Cu_4/Cl:Si(100)-(2×1), each dimer atom singly Cl-capped, lowest-energy isomer identified, without surface reaction by GGA-PBEsol (remark: the same calculation in r2SCAN+rVV10 missed its lab check; an atom lies within the surface; rests on an intact structure that is metastable against reacting with the surface) -> energy cost of dividing into two surface-bound clusters with 2 and 2 atoms 0.84 eV